Task: estimate the r2SCAN+rVV10+SOC result for Hf3Cu2Ag in Cmm2, #35 (remark: doubtful: it includes the strain energy of another functional's geometry).
Answer: ΔH_mix relative to HfCu (P4/nmm) and HfAg (P4/nmm) 21.23 meV per atom

Q: What does DFT-LDA give for Hf2CuAg in Cmm2, #35 (remark: doubtful: it includes the strain energy of another functional's geometry)?
A: The ΔH_mix relative to HfCu (P4/nmm) and HfAg (P4/nmm) is 18.86 meV per atom.